First-principles data

m-HfO$_2$, Ir substituting for Hf, net spin 1 μB at charge 0 and 0 μB at charge -1
functional: HISS
remark: such values missed their lab check
E(q = 0, R$_{eq}$ of q = -1) − E(q = 0, R$_{eq}$ of q = 0): 0.91 eV
Huang–Rhys S of the final charge state 0 after a vertical transition at the geometry of charge state -1: 17
effective phonon energy ħΩ in charge state 0, along the 0/-1 configuration coordinate: 45 meV
E(q = -1, R$_{eq}$ of q = 0) − E(q = -1, R$_{eq}$ of q = -1): 0.93 eV
Huang–Rhys S of the final charge state -1 after a vertical transition at the geometry of charge state 0: 18
effective phonon energy ħΩ in charge state -1, along the 0/-1 configuration coordinate: 44 meV

β-Si$_3$N$_4$ (space group P6$_3$/m), Au substituting for Si, net spin 1 μB at charge 0 and 0 μB at charge -1
functional: HSE06
remark: the spin is unsure; such values missed their lab check
E(q = 0, R$_{eq}$ of q = -1) − E(q = 0, R$_{eq}$ of q = 0): 0.58 eV
Huang–Rhys S of the final charge state 0 after a vertical transition at the geometry of charge state -1: 15
effective phonon energy ħΩ in charge state 0, along the 0/-1 configuration coordinate: 28 meV
E(q = -1, R$_{eq}$ of q = 0) − E(q = -1, R$_{eq}$ of q = -1): 0.64 eV
Huang–Rhys S of the final charge state -1 after a vertical transition at the geometry of charge state 0: 16
effective phonon energy ħΩ in charge state -1, along the 0/-1 configuration coordinate: 31 meV

Si, Au on a lattice site complexed with In on a lattice site, net spin 1 μB at charge -1 and 0 μB at charge -2
functional: HISS
remark: such values missed their lab check
E(q = -1, R$_{eq}$ of q = -2) − E(q = -1, R$_{eq}$ of q = -1): 0.15 eV
Huang–Rhys S of the final charge state -1 after a vertical transition at the geometry of charge state -2: 10
effective phonon energy ħΩ in charge state -1, along the -1/-2 configuration coordinate: 15 meV
E(q = -2, R$_{eq}$ of q = -1) − E(q = -2, R$_{eq}$ of q = -2): 0.15 eV
Huang–Rhys S of the final charge state -2 after a vertical transition at the geometry of charge state -1: 9.9
effective phonon energy ħΩ in charge state -2, along the -1/-2 configuration coordinate: 15 meV

GaN, Ta substituting for Ga, net spin 0 μB at charge +2 and 1 μB at charge +1
functional: r²SCAN
remark: one charge would lose its carrier to a band; such values missed their lab check
E(q = +2, R$_{eq}$ of q = +1) − E(q = +2, R$_{eq}$ of q = +2): 0.61 eV
Huang–Rhys S of the final charge state +2 after a vertical transition at the geometry of charge state +1: 14
effective phonon energy ħΩ in charge state +2, along the +2/+1 configuration coordinate: 39 meV
effective phonon energy ħΩ in charge state +1, along the +2/+1 configuration coordinate: 34 meV
emission bandwidth at 0 K for hole capture by a center of charge +1: 0.42 eV

alpha-quartz SiO$_2$ (space group P3$_2$21), S substituting for O complexed with an O vacancy defect, net spin 0 μB at charge 0 and 1 μB at charge -1
functional: r²SCAN
remark: the same atoms are lower as another defect; such values missed their lab check
E(q = 0, R$_{eq}$ of q = -1) − E(q = 0, R$_{eq}$ of q = 0): 1.73 eV
Huang–Rhys S of the final charge state 0 after a vertical transition at the geometry of charge state -1: 58
effective phonon energy ħΩ in charge state 0, along the 0/-1 configuration coordinate: 25 meV
effective phonon energy ħΩ in charge state -1, along the 0/-1 configuration coordinate: 26 meV
emission bandwidth at 0 K for hole capture by a center of charge -1: 0.64 eV

4H-SiC (space group P6$_3$mc), Be substituting for Si, on the hexagonal site of Si, net spin 2 μB at charge 0 and 1 μB at charge -1
functional: DD-r²SCAN
remark: the spin is unsure; from an extrapolated curve; such values missed their lab check
E(q = 0, R$_{eq}$ of q = -1) − E(q = 0, R$_{eq}$ of q = 0): 0.34 eV
Huang–Rhys S of the final charge state 0 after a vertical transition at the geometry of charge state -1: 6.0

ZnGaInO$_4$ (space group P2/m), In vacancy defect complexed with an O vacancy defect, with its cations ordered, on the In site with 6 O neighbours at a mean 2.19 Å and the O site with 3 In + 1 Zn neighbours at a mean 2.12 Å, net spin 1 μB at charge +2 and 2 μB at charge +1, in a metastable form at charge +1
functional: HSE06
remark: one charge is never the lowest (negative U); such values missed their lab check
E(q = +2, R$_{eq}$ of q = +1) − E(q = +2, R$_{eq}$ of q = +2): 1.02 eV
Huang–Rhys S of the final charge state +2 after a vertical transition at the geometry of charge state +1: 48
effective phonon energy ħΩ in charge state +2, along the +2/+1 configuration coordinate: 17 meV
effective phonon energy ħΩ in charge state +1, along the +2/+1 configuration coordinate: 15 meV
emission bandwidth at 0 K for hole capture by a center of charge +1: 0.43 eV

Ge, vacancy, net spin 1 μB at charge -3 and 0 μB at charge -4
functional: r²SCAN
remark: one charge would lose its carrier to a band; depends on the cell's size; such values missed their lab check
E(q = -3, R$_{eq}$ of q = -4) − E(q = -3, R$_{eq}$ of q = -3): 0.03 eV
Huang–Rhys S of the final charge state -3 after a vertical transition at the geometry of charge state -4: 3.1
effective phonon energy ħΩ in charge state -3, along the -3/-4 configuration coordinate: 10 meV
E(q = -4, R$_{eq}$ of q = -3) − E(q = -4, R$_{eq}$ of q = -4): 0.04 eV
Huang–Rhys S of the final charge state -4 after a vertical transition at the geometry of charge state -3: 3.7
effective phonon energy ħΩ in charge state -4, along the -3/-4 configuration coordinate: 12 meV

corundum (Al$_2$O$_3$), Ru interstitial defect, net spin 2 μB at charge 0 and 1 μB at charge -1
functional: r²SCAN
remark: the spin is unsure; a lower electronic state was found; one charge is never the lowest (negative U); such values missed their lab check
E(q = 0, R$_{eq}$ of q = -1) − E(q = 0, R$_{eq}$ of q = 0): 2.33 eV